Simulation summary

compound	space group	system	expt.	method	remark	electron effective mass [m_0]
SnSe	-	isolated sheet, in-plane strain: +1%, biaxial	-	PBEsol	doubtful	0.14
K2SnCl6	Fm-3m	-1.2% uniaxial strain along [110]	-	r2SCAN	-	0.40
Li$_{3}$AsO$_{4}$	Pmn2$_{1}$	+1.5% biaxial strain parallel to (001)	-	r2SCAN+D4	-	0.59
TaInBa$_{2}$O$_{6}$	P4/mmm	-	-	r2SCAN	doubtful	0.49
ordered SnPtS$_{3.5}$Se$_{0.5}$	Cm	-	-	PBE	-	0.45
trigonal Te	-	-0.5% biaxial strain parallel to (0001)	unstrained Te (P3121): electron mass 0.08 m_e (density-of-states)	r2SCAN	-	0.09
ordered Mg$_{0.875}$Zn$_{0.125}$O	P2/m	strained +3.6% in shear between [100] and [010]	-	r2SCAN	-	0.38
TaSb2BiO10	Amm2	-	-	PBEsol	-	0.48